| compound | space group | method | average volume per atom [Å3/atom] |
|---|---|---|---|
| BaSrO2 | P4/mmm | r2SCAN | 19.4 |